Simulation summary

| Compound | Space group | System | Theory | Remark | Energy of solution ΔE_sol (ZPE not included) [eV] |
|---|---|---|---|---|---|
| TaN | P-62m | interstitial C, most stable site, C taken from diamond | PBEsol on rescaled r²SCAN geometries | not checked against measurements; the lowest interstitial has a host atom off its site, which may take a high barrier to reach; in the undisturbed crystal it would dissolve less, bind to vacancies much more strongly and perhaps move faster | 2.06 |